First-principles data

crystal; system; method; remark; length of the breaking W-F bond in the transition state [Å]; transition-state F–Si distance for the bond being formed [Å]; absolute value of the transition-state imaginary frequency, frozen slab [cm-1]; Bader charge on the adsorbate in the transition state (net) [e]; ZPVE correction to the forward barrier height [eV]
the reaction WOF4* + Si* → WOF3* + SiF* on Si-terminated tetragonal WSi2(112) precovered with 12.9 O per nm²; 1.24 nm² cell; rev-vdW-DF2; "the barrier may be too high, as the path starts above the reactants' lowest state; the surface itself rearranges; the layer rearranges into a higher form than its reference, and a lower one may exist; may include a further rebuilding of the surface"; 1.98; 2.19; 107; -0.23; -0.02